Simulation summary

ordered Zr0.25Ti0.75S2 in R-3m
functional: LDA
remark: doubtful: the cell and its end members may not have kept one structure
mixing energy relative to TiS2 and ZrS2 in the Fd-3m structure: 11.13 meV per atom

Zr3TiS8 in R-3m
functional: WC
remark: doubtful: it includes the strain energy of another functional's geometry
mixing energy relative to TiS2 and ZrS2 in the Fd-3m structure: 8.263 meV per atom